Calculated properties

With LDA, we obtain for MgCd3B8 in P6/mmm (remark: doubtful: it includes the strain energy of another functional's geometry) a formation energy of 0.34 eV/atom.
With rev-vdW-DF2, we obtain for BiTeS in C2/m (+3.6% [010] uniaxial strain) a volume of 31.1 Å³/atom.
Calculations on HfZr3Ta2N6 in C2 with PET-OMAD-S (machine-learned potential) yield a formation energy of -1.69 eV/atom.
Calculations on Gd2BiO2 in I4/mmm (-2% biaxial strain in the (001) plane) with HSE yield a calculated band gap of 0.00 eV.
With MACE-MPA-0 (machine-learned potential), we obtain for layered perovskite strontium pyroniobate in Cmc21 a formation energy of -3.03 eV/atom.
With HSE, we obtain for SrCuAgGeS3Se in P1 (P = 2 GPa) (remark: doubtful: this method may have relaxed the cell to another structure than the given one) a calculated band gap of 1.71 eV.
With HSE, we obtain for ScZr2N in Cmmm (remark: without LO-TO splitting) a highest zone-center phonon frequency of 600 cm-1.
Calculations on silicon monotelluride in Cmc21 ((010) biaxial strain, ε = -3%) with PET-OMAD-S+D3(BJ) (machine-learned potential) (remark: doubtful: it relaxed to a cell whose proportions differ from the given one's by over 8%; without LO-TO splitting) yield a highest zone-center phonon frequency of 521 cm-1.
With r²SCAN, we obtain for AuIn2 in Fm-3m (-1.6% [111] uniaxial strain) a lowest optical phonon at the zone centre (negative if imaginary) of 115.4 cm⁻¹.
With LDA, we obtain for SnBeSe2 in P63mc a volume of 21.9 Å³/atom.
With r²SCAN, we obtain for Ba3Lu4O9 in R3 a lowest optical phonon at the zone centre (negative if imaginary) of 33.88 cm⁻¹, a mean electronic relative permittivity of 4.011, a long-wavelength refractive index (mean over directions) of 2.003 and a birefringence (extraordinary less ordinary index) of 0.036.
Calculations on KLi2Sb in R3m with SCAN (remark: doubtful: it includes the strain energy of another functional's geometry) yield a formation energy of -0.63 eV/atom.
With r²SCAN, we obtain for BaSrSc4In2Ga2 in Amm2 a formation energy of -0.37 eV/atom.
With GGA-PBEsol, we obtain for Cs4IF3 in Pm-3m a formation energy of -2.18 eV/atom.
Calculations on Mn2CoSn in F-43m (+2.4% [111] uniaxial strain) with PBEsol+DMFT yield a largest lasting moment of a d shell in the paramagnet of 3.584 μB and a largest instantaneous moment of a d shell of 3.729 μB.
Calculations on Na2SrGeBr6 in R3 with r²SCAN yield a lowest optical phonon at the zone centre (negative if imaginary) of 49.26 cm⁻¹.